Calculated properties

Q: What does r2SCAN with hybrid band edges give for amorphous CaO on InAlAs2 (remark: a learned potential made the glass; this method failed its lab check)?
A: The electron barrier is 1.301 eV and the hole barrier is 2.106 eV.

Task: estimate the r2SCAN+rVV10 with HSE06 band edges result for a rhombohedral Sb (0001) contact to monoclinic HfZrO4 (001) [ferroelectric hafnia (100)] (remark: this method failed a lab check: a barrier's change between two metals on one substrate).
Answer: electron barrier 1.71 eV and hole barrier 4.01 eV

Q: What does r2SCAN with HSE06 band edges give for IrO2 on SiGe(001) (remark: this method failed its lab check)?
A: The electron barrier is 0.74 eV and the hole barrier is 0.29 eV.

Task: estimate the r2SCAN+rVV10 with HSE06 band edges result for the Ta2Se–1L-ZrSe2 interface (remark: this method failed a lab check: a barrier's change between two contacts, against spectra).
Answer: electron barrier 0.205 eV and hole barrier 0.837 eV